Computed values

When triclinic CsPH₂Cl₈ (P1̄, no. 2) is calculated with r2SCAN+rVV10 shifted to the HSE06 gap, the index of refraction at 39° to the a-axis for a wavelength of 589 nm is 1.75, the refractive index at 589 nm in a direction 26° from the b axis is 1.76 and the principal index of refraction at λ = 589 nm with vibration direction 26° from c is 1.81.